First-principles data

1. zinc-blende BiGa (F-43m, #216): PBE+D3(BJ) mean atomic volume 32.0 Å3/atom